Simulation summary

1. orthorhombic Cd4HgS3Se2(010) surface (Imm2), 10.5 Å film: hybrid DFT (HSE06) VBM depth below vacuum 6.34 eV
2. 2H-SiC (P63mc), Zn substituting for Si, 1 in 18: DFT (r2SCAN) cell parameter a 3.080 Å, lattice constant c 5.091 Å, mean distance between the dopant and its 4 nearest neighbours 2.044 Å, lattice volume change on a per-atom basis 1.255 %
3. hexagonal Zr3Fe2CoGa3 (P-6): DFT (r2SCAN) calculated VBM–CBM gap 0.00 eV
4. tetragonal Ba2AuTe2F2 (P-4m2), Br atom occupying a Te lattice site, 1 in 8: DFT (PBEsol) ΔE_sub -1.64 eV
5. β-LiPb (Pm-3m), Ag substituting for Pb, 1 in 16: AM05 D(E) averaged from about 0.4 eV below to about 0.4 eV above EF 0.354 states/eV per atom
6. TiTa8 (I4/mmm), (100) surface, 9.8 Å film: HSEsol workfunction 3.80 eV
7. CsF2 (I4/mmm): DSH calculated max. energy gap near EF 7.610 eV, calculated gap between the highest occupied and lowest unoccupied levels 7.610 eV
8. rhombohedral W7Mo (R-3m): optB86b-vdW D(E) averaged from about 0.4 eV below to about 0.4 eV above EF 0.568 states/eV per atom
9. hexagonal TiPd2In (P63/mmc): DFT (LDA) (remark: doubtful: it includes the strain energy of another functional's geometry) enthalpy of formation -0.53 eV per atom
10. triclinic In4Ga3Te6Se (P-1): DFT (PBEsol) enthalpy of formation -0.27 eV per atom
11. Ba3Zn4Si4 (Immm), neutral Zn vacancy (3-fold site), 33-atom cell: hybrid DFT (HSE06) D(E) averaged from about 0.4 eV below to about 0.4 eV above EF 0.272 states/eV per atom
12. rhombohedral SrIrZnSn (R3m), In atom occupying a Sn lattice site, 1 in 8: HSE03 D(E) averaged from about 0.4 eV below to about 0.4 eV above EF 0.396 states/eV per atom
13. monoclinic manganese gallate(110) surface (C2/m), 8.6 Å film: hybrid DFT (HSE06) (remark: not the ground state) surface energy σ 0.90 J m⁻²
14. tetragonal Cu2CdGeTe4 (I-42m), Re atom occupying a Cu lattice site, 1 in 8: DFT (r2SCAN) cell parameter a 6.199 Å, lattice constant c 12.13 Å, mean distance between the dopant and its 4 nearest neighbours 2.553 Å, lattice volume change on a per-atom basis 1.649 %
15. orthorhombic Ir3CoSi2(110) surface (Pmc21), 6.9 Å film: DFT (r2SCAN) (remark: doubtful) workfunction 5.01 eV
16. cubic Mn7Fe9 (Pm-3m), Cr atom occupying a Fe lattice site (next to 8 Fe), 1 in 18: DFT (PBEsol) ΔE_sub -0.02 eV
17. monoclinic MgZn3Ag2F10 (Cm): DFT (PBEsol) V/N 12.8 A^3/atom
18. Ni2Zr2Ge3 (Cmcm): DFT (PBEsol) D(E) averaged from about 0.4 eV below to about 0.4 eV above EF 0.487 states/eV per atom, shear modulus (VRH average) 77.26 GPa, aggregate Young's modulus Y (VRH) 198.8 GPa, Poisson's ratio (Hill) 0.287, aggregate compressional wave velocity VP 5.699 km s⁻¹, transverse acoustic velocity vT in polycrystalline form 3.117 km s⁻¹
19. rhombohedral Cs4BeP2(11-20) surface (R-3m), 14.9 Å film: DFT (PBEsol) conduction band minimum below the vacuum level 1.63 eV
20. tetragonal TaNbMo2(110) surface (P4/mmm), 4.5 Å film: optB88-vdW (remark: doubtful: it includes the strain energy of another functional's geometry) surface energy σ 2.78 J m⁻²
21. monoclinic NaAgV2O4F4 (P2/c), Hf atom occupying a vanadium lattice site, 1 in 8: hybrid DFT (HSE06) cell parameter a 10.41 Å, b 6.005 Å, lattice constant c 5.006 Å, mean distance between the dopant and its 5 nearest neighbours 2.030 Å, lattice volume change on a per-atom basis 1.440 %
22. tetragonal SrScSn (P4/nmm): DFT (PBEsol) D(E) averaged from about 0.2 eV below to about 0.2 eV above EF 1.365 states/eV per atom, shear modulus (VRH average) 20.94 GPa, aggregate Young's modulus Y (VRH) 53.58 GPa, C11 75.52 GPa, C12 11.75 GPa, C13 33.25 GPa
23. ZrRhAs (P-62m), (10-10) surface, 5.7 Å film: DFT (r2SCAN) (remark: doubtful: the cells may differ in a second way, such as a distortion that only some of them made, so their differences needn't come from the stated change) D(E) averaged from about 0.2 eV below to about 0.2 eV above EF 0.806 states/eV per atom
24. orthorhombic Cd2Hg2SeTe3 (Pmm2): optB86b-vdW calculated gap between the highest occupied and lowest unoccupied levels 0.040 eV